Calculated properties

According to HISS, a hafnium monovacancy (V_Hf) in baddeleyite-type HfO2 (net spin 1 μB at charge +1 and 0 μB at charge 0) (remark: the same atoms are lower as another defect; such values missed their lab check) has a ΔE_rel at q = +1, initial geometry q = 0 of 1.37 eV, a SHR in charge state +1, from the geometry of charge state 0 of 40, an effective phonon energy ħΩ in charge state +1, along the +1/0 configuration coordinate of 30 meV, a ΔE_rel at q = 0, initial geometry q = +1 of 1.58 eV, a SHR in charge state 0, from the geometry of charge state +1 of 42 and an effective phonon energy ħΩ in charge state 0, along the +1/0 configuration coordinate of 34 meV.